First-principles data

Q: What does optB88-vdW give for Ti$_{2}$PdSi$_{2}$(100) surface [P4/mbm, #127] (6.2 Å film)?
A: The near-Fermi-level density of states (DOS, window half-width ≈ 0.2 eV) is 0.810 states/eV per atom.

Q: What does vdW-DF2 give for Y$_{3}$NiIn$_{3}$Sn$_{2}$(10-10) surface [P-62m, #189] (6.5 Å film)?
A: The near-Fermi-level density of states (DOS, window half-width ≈ 0.2 eV) is 0.568 states/eV per atom.

Q: What does LDA give for WRh(100) surface [Pmma, #51] (11.0 Å film)?
A: The near-Fermi-level density of states (DOS, window half-width ≈ 0.2 eV) is 0.812 states/eV per atom.

Q: What does BLYP give for BaSr$_{3}$Pd(100) surface [I4mm, #107] (9.1 Å film)?
A: The near-Fermi-level density of states (DOS, window half-width ≈ 0.2 eV) is 0.629 states/eV per atom.

Task: estimate the PBEsol result for VRh(100) surface [Cmmm, #65] (11.5 Å film).
Answer: near-Fermi-level density of states (DOS, window half-width ≈ 0.2 eV) 1.222 states/eV per atom

Q: What does HSE06 give for LaYPS(11-20) surface [R3m, #160] (6.1 Å film)?
A: The near-Fermi-level density of states (DOS, window half-width ≈ 0.2 eV) is 0.316 states/eV per atom.

Task: estimate the HSE06 result for La$_{3}$Rh$_{2}$In$_{3}$ [C2/m, #12].
Answer: near-Fermi-level density of states (DOS, window half-width ≈ 0.2 eV) 0.401 states/eV per atom

Task: estimate the r²SCAN result for the (001) surface of IrNiO4 [P2/c] (5.0 Å film).
Answer: near-Fermi-level density of states (DOS, window half-width ≈ 0.2 eV) 0.234 states/eV per atom, spin polarisation in the vicinity of the Fermi level -32.42 % and maximum local spin moment 1.387 μ_B

Task: estimate the BEEF-vdW result for V$_{5}$GaAl$_{2}$(100) surface [I4/mmm, #139] (5.5 Å film).
Answer: near-Fermi-level density of states (DOS, window half-width ≈ 0.2 eV) 0.976 states/eV per atom

Q: What does HSE06 give for TiNi$_{2}$Si$_{3}$(101) surface [I4/mmm, #139] (7.3 Å film)?
A: The near-Fermi-level density of states (DOS, window half-width ≈ 0.2 eV) is 0.292 states/eV per atom.

Q: What does HSE06 give for SrScAs(101) surface [P4/nmm, #129] (11.6 Å film)?
A: The near-Fermi-level density of states (DOS, window half-width ≈ 0.2 eV) is 0.602 states/eV per atom.

Task: estimate the optB86b-vdW result for NbNi$_{4}$Al$_{5}$ [P4/mmm, #123].
Answer: near-Fermi-level density of states (DOS, window half-width ≈ 0.2 eV) 0.386 states/eV per atom